First-principles data

MgLaCuP2 (space group P3m1), -2.4% biaxial strain in the (11-20) plane by GGA-PBEsol -> E$_{strain}$ 12.26 meV per atom, average in-plane stress (tensile positive) -4.223 GPa